BaCd4Al12Se9S12 (space group Cmm2) by r2SCAN+rVV10 -> rigidity modulus 22 GPa, Young's modulus of elasticity 56 GPa
AlAsS3 (space group C2/m) by r2SCAN+rVV10 -> average volume per atom 21.6 Å3/atom
Y2Co3Al9 (space group Cmcm), (001) surface, no spin by DFT-r2SCAN -> surface energy γ 1.75 J m-2
TaNbNi6 (space group P-6m2) by DFT-r2SCAN -> computed band gap E_g 0.00 eV
Mg2RuBr6 (space group P-31m) by DFT-HSE06 -> computed minimum direct band gap 3.37 eV, computed E_g^SOC 3.33 eV
SrPdO3 (space group Pnma) by DFT-r2SCAN -> computed minimum direct band gap 1.35 eV
Ba4Mg3Al4O12 (space group I4/mmm) by DD-r2SCANH with spin-orbit coupling -> computed band gap E_g 3.91 eV
Ti2NbBC2O (space group P-3m1) by DFT-r2SCAN -> rigidity modulus 100 GPa, Young's modulus of elasticity 239 GPa
barium pyroarsenate (Ba2As2O7) (space group C2/c) by a search for surface states (r2SCAN) -> computed total in-gap energy width of surface states 0.31 eV, computed extension of filled surface states into the gap from the valence band edge 0.31 eV, computed in-gap extent of unoccupied surface states below the bulk CBM 0.00 eV
Th2Co14B (space group P42/mnm) by DFT-r2SCAN -> magnetic moment 1.18 μ_B/atom
Ca7Ta16PoO48 (space group Fmm2) by r2SCANh -> magnetic moment 0.00 μ_B/atom
Al4V7O16 (space group R-3m) by DFT-HSE06 -> computed band gap E_g 1.55 eV
Pb29TeSe30 (space group P4/m) by HSEsol -> magnetic moment 0.00 μ_B/atom
Mo2Te3Se (space group P-6m2) by DFT-HSE06 -> computed minimum direct band gap 0.52 eV, computed E_g^SOC 0.38 eV
AgTh2Nb3O12 (space group C2/c) by DFT-r2SCAN -> density 7.16 g/cm3, energy relative to competing phases 6 meV/atom, atomisation energy per atom 6.89 eV per atom
K16PdTi15S40 (space group P1) by r2SCANh -> computed band gap E_g 2.02 eV
Tl11AuPa4F32 (space group P1) by PBE0 -> formation enthalpy -2.92 eV per atom
Sr3Al10Si2(110) (space group C2/m) by DFT-r2SCAN -> surface energy γ 0.75 J m-2
Sc2Ti3O9 (space group C2/c) by DFT-HSE06 -> computed minimum direct band gap 4.45 eV
Tl3In3WO12 (space group R3) by DFT-HSE06 -> computed minimum direct band gap 2.36 eV
BaSr2La9Cu6N12 (space group Amm2) by DFT-r2SCAN -> compression modulus 101 GPa
BiFe2O5 (space group Pbam) by r2SCAN+U -> largest atomic magnetic moment 3.89 μB, μ_0M_s 0.00 T, spin polarization ratio at the Fermi energy (absolute value) 0.00 %, energy gain of the FM state over the most stable alternative spin configuration -119 meV per magnetic atom
Cs2NaLaI6 (space group Fm-3m) by DFT-HSE06 -> computed minimum direct band gap 4.30 eV, density 3.95 g/cm3, energy relative to competing phases 17 meV/atom [experiment: Cs2NaLaI6 (elpasolite): density = 4.2 g/cm³ (approximate value, Ce-doped)]
Ge3Mo2O12 (space group P2/m) by r2SCAN+rVV10 -> compression modulus 96 GPa